DFT results

1. CsPbCO$_{3}$H (space group P$\bar{6}$m2, No. 187), P = 3 GPa: DFT-r2SCAN mean electron mass 0.17 electron masses
2. BaPdAs (space group P-6m2): PET-MAD-S 1.6 (machine-learned potential) bulk modulus 63 GPa
3. C26H12Cl4GaSe14 (space group P21/m), on the lattice of C26H12Cl4GaS14: r²SCAN+D3(BJ) density of states within about 0.4 eV of the Fermi level 0.050 states/eV per atom
4. GdOH (space group R-3m): DD-r²SCANH net moment 2.33 μB per atom
5. V$_{4}$Nb$_{2}$MoWTe$_{16}$ (space group Amm2, No. 38): DFT-HSE06 net moment 0.18 μB per atom
6. hexagonal close-packed Sn: DFT-PBEsol density of states within about 0.2 eV of the Fermi level 0.508 states/eV per atom, energy relative to the I4/mmm structure 5.70 meV/atom
7. HfTa$_{3}$C$_{4}$ (space group C2/m, No. 12): MACE-MPA-0 (machine-learned potential) shear modulus (Hill average) 227.8 GPa, Young's modulus (Hill average) 563.8 GPa, Poisson's ratio (Hill average) 0.237, longitudinal speed of sound in a polycrystal 6.882 km/s, transverse speed of sound in a polycrystal 4.039 km/s, elastic Debye temperature 591.7 K
8. LiZr$_{3}$O$_{6}$ (space group Cm, No. 8): DFT-r2SCAN mean distance from the Zr site to its 6 nearest neighbours 2.140 Å